Simulation summary

crystalline HfSc gate electrode on a-Al₂O₃, with 7 interfacial O atoms per nm² by r²SCAN (remark: a learned potential made the glass) → work function of the metal surface exposed by separating the interface 3.483 eV, work of adhesion W_ad for rigid separation 2.768 J m-2
crystalline Nb₃Au gate electrode on a-HfO₂, with 4.5 interfacial O atoms per nm² by r²SCAN (remark: a learned potential made the glass) → work function of the metal surface exposed by separating the interface 4.751 eV, work of adhesion W_ad for rigid separation 2.456 J m-2
Mo₃Co gate electrode on a-ZrO₂ by r²SCAN (remark: a learned potential made the glass) → work function of the metal surface exposed by separating the interface 4.131 eV, work of adhesion W_ad for rigid separation 2.816 J m-2
CaTa gate electrode on a-Al₂O₃ by r²SCAN (remark: a learned potential made the glass) → work function of the metal surface exposed by separating the interface 2.798 eV, work of adhesion W_ad for rigid separation 2.730 J m-2
crystalline Mo₃YN₄ gate electrode on a-ZrO₂, with 2 interfacial O atoms per nm² by r²SCAN (remark: a learned potential made the glass) → work function of the metal surface exposed by separating the interface 4.394 eV, work of adhesion W_ad for rigid separation 3.904 J m-2
crystalline TiN gate electrode on a-ZrO₂, with 7 interfacial O atoms per nm² by r²SCAN (remark: a learned potential made the glass) → work function of the metal surface exposed by separating the interface 6.094 eV
Ca₃Ru gate electrode on a-HfO₂ by r²SCAN (remark: a learned potential made the glass) → work function of the metal surface exposed by separating the interface 2.796 eV
Al₃Sr gate electrode on a-HfO₂ by r²SCAN (remark: a learned potential made the glass) → work function of the metal surface exposed by separating the interface 2.658 eV, work of adhesion W_ad for rigid separation 1.723 J m-2